First-principles data

## CsYbAlSe₃ (space group Cmcm)
r2SCAN+rVV10 results
states at the Fermi level: 0.26 per eV per atom

## RbNa₂I₃ (space group Immm)
r2SCAN+rVV10 shifted to the HSE06 gap results
refractive index at long wavelengths: 1.76
electronic permittivity: 3.10
refractive index at 589 nm: 1.80
birefringence at long wavelengths: 0.023
birefringence at 589 nm: 0.026
Abbe number: 25

## Sr₂AgAuBi₂ (space group P-6m2)
r2SCAN+rVV10 results
energy of formation: -0.77 eV per atom

## Fr₂CrCl₅·4H₂O (space group C2/c)
r2SCAN+U results
site moments (Cr): 2.47 μB